DFT results

crystal  symmetry  system  theory  electron affinity [eV]
GeSi(1 0 0) surface  I-4m2  7.9 Å thick hydrogen-passivated film  GGA-PBE  3.44